First-principles data

1. 6 Be_Mg in 16-formula-unit wurtzite MgO, single SQS, relaxed to zero stress: LDA (remark: not checked against measurements; the rock-salt cell is probably only metastable; the rock-salt cell is far from its ideal form; the wurtzite cell's phonons weren't tested) ΔE vs. the rock-salt structure -58.1 meV per formula unit
2. 2 Zn_Mg in 16-formula-unit wurtzite MgO, single SQS, relaxed to zero stress: PBEsol (remark: not checked against measurements; the wurtzite cell's phonons weren't tested) ΔE vs. the rock-salt structure 107.0 meV per formula unit
3. wurtzite MgO with 8 Be for Mg in 16 formula units, lowest arrangement found, stress-free: r2SCAN+rVV10 (remark: not checked against measurements; the rock-salt cell is probably only metastable; the rock-salt cell is far from its ideal form; the wurtzite cell's phonons weren't tested) ΔE vs. the rock-salt structure -143.6 meV per formula unit